Simulation summary

the aqueous cleavage of the Si-O bond of Si(OSiH3)2(OH)-OSiH3 (a cluster model of SiO2) by H3PO4 with H3O⁺, 3 further explicit waters, etchant at 1 mol/L, its parts already together, associative path
functional: ωB97M-V/SMD//B3LYP-D4
remark: this method missed its lab check
overall free-energy barrier ΔG‡ (25 °C, largest climb from the reactants or any earlier minimum): 70.5 kJ/mol
log10 of the Eyring rate constant per bond (s⁻¹) at 25 °C and 1 M preassociated etchant: 0.4